GeSe, sheet, biaxially strained in plane by +3%; LDA; electron affinity 3.82 eV